Y6RuI10 in P-1, (011) surface, ending in I over I, I, Y, Y and Y, from the bulk band edges by hybrid DFT (HSE06) => EA 3.61 eV
ZnSi₀.₇₅Sn₀.₂₅As₂ in No. 122, random mixed crystal by r2SCAN+rVV10 => average Sn–As nearest-neighbor distance 2.58 Å, average Si–As nearest-neighbor distance 2.37 Å
rhodium germanide (Rh₅Ge₃) in No. 55, (100) surface plane, top layer 2 Rh, then Ge by DFT (r2SCAN) => electron work function 4.51 eV
barium zirconium oxide (Ba₄ZrO₆) in No. 167, (101̄1) surface plane, top layer O, then Ba, from the bulk band edges by DFT (r2SCAN) => ionization potential (IP) 3.37 eV